{"compound": "w-AlN", "system": "zirconium-zirconium pair (Zr_{Al}–Zr_{Al}), charge +1, spin 1/2, about Cs symmetry, nucleus: Al with 4 N at 1.86 to 1.90 Å, 3.15 Å from the atom with the most spin, mean of 2 alike", "method": "r2SCAN on HSE06 geometries", "remark": "the isotropic part lacks core polarization", "²⁷Al Fermi contact coupling A_iso [MHz]": 13.5, "²⁷Al anisotropic hyperfine constant b (A∥ = a + 2b) [MHz]": 0.77}
{"compound": "alpha-Al2O3", "space_group": "R-3c", "system": "interstitial Ir, charge -2, spin 1/2, about C1 symmetry, nucleus: Al with 5 O at 1.80 to 2.20 Å, 2.29 Å from the atom with the most spin", "method": "r2SCAN on HSE06 geometries", "remark": "a lower, rearranged state exists; the isotropic part lacks core polarization", "²⁷Al Fermi contact coupling A_iso [MHz]": 29.4, "²⁷Al anisotropic hyperfine constant b (A∥ = a + 2b) [MHz]": 3.60}